## Cl* + SiH4* → HCl* + SiH3* on Si-terminated C54-structured TiSi2(111)
optB88-vdW//rev-vdW-DF2 results
remark: not checked against measurements; a pose with a barely broken bond is lower
ΔE of reaction with adsorbates at infinite separation: 0.70 eV

## α-cristobalite SiO2(101) with 4.9 single silanols per nm², reaction O-Sn(NMe2)3* + OH → O-Sn(NMe2)2(OH)* + NMe2 (ligand's substitution by a radical; following O-H* + Sn(NMe2)4 → O-Sn(NMe2)3* + HNMe2; the grafted Sn is bonded to one O of the surface), 1.63 nm² cell
RPBE//r²SCAN+rVV10 results
remark: not checked against measurements; an electron probably moves on adsorption; the saddle may be that of another motion; the surface has already gained unpaired spins
energy barrier measured from the adsorbed state: 0.12 eV
overall energy barrier including desorption (largest rise from any state to a later one): 0.12 eV

## amorphous InGaZnO_x (In/Ga/Zn molar ratio 3/1/2), O atom (bonded to 1 In, 1 Ga and 2 Zn at 1.86 to 2.17 Å), sample 6, generated by quenching, no defect introduced
r²SCAN with semicore states results
remark: such values missed their lab check; a learned potential made the glass
electric quadrupole coupling constant C_Q of the O-17 nucleus: -4.57 MHz

## amorphous In-Ga-Zn oxide (In:Ga:Zn = 2:1:1), O atom (bonded to 1 In, 1 Ga and 1 Zn; 2.53 Å from the defect) at interstitial H (charge -1; as a hydroxyl; nearest metals Ga at 2.5 Å, Ga at 2.6 Å, In at 2.8 Å, Ga at 3.1 Å and Ga at 3.1 Å)
LAK on r²SCAN geometries results
remark: such values missed their lab check; a learned potential made the glass; it may ionize in a larger cell; metals trap two of the electrons, and in HSE06 such forms are almost never as stable as charge +1; includes a lasting rearrangement of the glass
electric quadrupole coupling constant C_Q of the O-17 nucleus: 4.44 MHz

## Al(CH3)* → Al* + CH3* on W(110)
r²SCAN+rVV10//rev-vdW-DF2 results
remark: this method puts whole depositions too far uphill
ΔE of reaction with adsorbates at infinite separation: -0.17 eV

## splitting of chemisorbed SiBrI into adsorbed SiI and a bromine adatom on Si-terminated NbSi2(10-12)
harmonic transition-state theory on rev-vdW-DF2 results
remark: this method missed its lab check on barriers; a pose with a barely broken bond is lower
log10 of the site-normalized backward rate constant in s⁻¹ at unit coverages, 300 °C: 3.4

## low-density non-crystalline InGaZnO4 (mass density 5.24 g/cm³), O atom (bonded to 1 In, 2 Ga and 1 Zn; 2.82 Å from the defect) at interstitial H (charge +1; as a hydroxyl; nearest metals Ga at 2.5 Å, Ga at 2.6 Å, Zn at 2.6 Å, In at 2.7 Å and Ga at 2.9 Å)
HSE06 on r²SCAN geometries results
remark: such values missed their lab check; a learned potential made the glass
electric quadrupole coupling constant C_Q of the O-17 nucleus: -2.70 MHz

## HfCl4 adsorbed on silicon (100)-(2×1) terminated with one F per dimer atom, coverage 0.85 per nm², reacted: split into HfFCl3 (with F from the surface, on F) and Cl (on Si), 1 Hf-Cl bond opened
r²SCAN+rVV10 results
remark: not checked against measurements; other products may be lower
reactive adsorption energy E_ads vs. gas-phase adsorbate (more negative = stronger binding): -0.85 eV

## Ti(NH2)(HI)I3 on the N/Ti-terminated (100) surface of TiN
rev-vdW-DF2 results
remark: a pose with a barely broken bond is lower; some starts fell apart, so it may be short-lived
Bader charge on the adsorbate (net): -0.58 e
work function change upon adsorption at one adsorbate per 1.07 nm²: 1.70 eV
highest adsorbate normal-mode frequency (harmonic approximation): 3413 cm⁻¹

## gas-phase reaction InMe2(SiH3) → InMe2 + SiH3
a collision-limit estimate on r²SCAN-D4//PBE0-D3(BJ) results
remark: not checked against measurements
log10(k∞,max/s⁻¹) at 200 °C: -9.2
log10(k∞,max/s⁻¹) at 300 °C: -4.6
log10(k∞,max/s⁻¹) at 400 °C: -1.3

## periodic stack of TiO2 and GeO2 (110) layers sharing one rutile lattice, 2 and 1 cation planes in turn, stress-free, space group Cmmm, the ideal rutile cell's axes a ≤ b
DFT-PBEsol results
remark: the same calculation in r2SCAN+rVV10 missed its lab check; undoped rutile TiO2 comes out much too soft
frequency of the a-polarised soft phonon: 85 cm⁻¹
soft-mode frequency along the b axis: 85 cm⁻¹
soft-mode frequency along the c axis: 48 cm⁻¹
soft-mode fraction of the ionic dielectric constant along a: 0.17
soft-mode dielectric strength normalised to the sum over all polar phonons (E ∥ b): 0.17
c-axis soft-mode contribution normalized to the c-axis ionic dielectric constant: 0.83

## Cl substituting for Si at the coincidence interface of Si-terminated CoSi2(111) with Ti(0001), one solute atom per 0.86 nm², matched at 7:12 surface cells, rotated by 10.9°, Ti strained by -2.2% and -2.2%
DFT (r2SCAN) results
remark: not checked against measurements; an idealized interface, with no sites tried inside the Ti; the partner has distorted; the host has moments that may be an artifact; the interface was relaxed in a higher electronic state; the solute relaxes over 1 Å off that site
energy of the solute at its most stable segregation site minus that on a substitutional site in bulk CoSi2: -2.30 eV

## CH3OH(ads) → CH3O(ads) + H(ads) on the Ir(211) surface
harmonic transition-state theory on RPBE//rev-vdW-DF2 results
log10 of the forward rate constant in s⁻¹ at 200 °C: 8.2
log10 of the forward rate constant in s⁻¹ at 300 °C: 9.0
log10 of the forward rate constant in s⁻¹ at 400 °C: 9.5
log10 of the site-normalized backward rate constant in s⁻¹ at unit coverages, 300 °C: 2.6
log10 of the probability of reaction per surface impingement from the gas at 300 °C: -5.3

## β-Si3N4(0001) with 6.0 NH2 and 6.0 NH per nm², reaction N-H* + HfCp(NMe2)3 → N-Hf(C5H5)(NMe2)2* + HNMe2 (first ligand exchange), 1.50 nm² cell
ωB97M-V//r²SCAN+rVV10 results
remark: r2SCAN+rVV10 missed its lab check on barriers
energy barrier measured from the adsorbed state: 1.19 eV
TS energy vs. separated reactants: 0.26 eV
reverse barrier from the adsorbed products: 0.43 eV

## vapor-phase oxidative addition (OA) step RhCl(CO)2 + H2 → RhH2Cl(CO)2
PW6B95-D3(BJ)//ωB97X-D3(BJ) results
remark: the same calculation in ωB97M-V missed its lab check on activation energies
H(TS) − ΣH(isolated starting reactants) at 298 K for step 2 of 2 on the singlet path: -22.5 kJ mol⁻¹

## gas-phase dissociative electron attachment e⁻ + AlMe2(SiCl3) → AlMe2 + SiCl3⁻
CCSD(T)//ωB97X-D3(BJ) results
remark: not checked against measurements
thermochemical onset at 0 K: 0.33 eV